Computed values

According to WC, CsRbLi4AsP (Pmm2, orthorhombic) (remark: doubtful: it includes the strain energy of another functional's geometry) has an energy of mixing from CsRbLi4As2 and CsRbLi4P2 in the Pmm2 structure of 1.925 meV/atom.